Calculated properties

interstitial H in the GeO2/Ge(111) interface region, d = 2.2 Å from interface 1 into a-GeO2, bonding: 1 O (q = +1), 1 O (q = -1) by DFT-HSE06 (remark: one site in one model; the H stays a proton, with its electrons on the stack's own atoms; this method missed its lab check) -> Et − Ev (+1/-1), Ge 0.64 eV, distance of the (+1/-1) trap level below EC of Ge 0.03 eV, thermodynamic charge-state transition energy (+1/-1) measured from the valence band top of amorphous GeO2 4.00 eV, E_CBM(a-GeO2) − ε(+1/-1) 1.18 eV